First-principles data

Crystal	Space group	Case	Functional	e²qQ/h of ²⁷Al [MHz]	Spin density integrated over the atom's Voronoi cell [electrons]
α-Al2O3	R-3c	Mg on Al's site next to Mg on Al's site, charge 0, spin 1, about Ci symmetry, nucleus: Al with 6 O at 1.83 to 1.98 Å, 1.96 Å from the atom with the most spin, mean of 2 alike	DD-PBE0 on HSE06 geometries	3.02	-0.006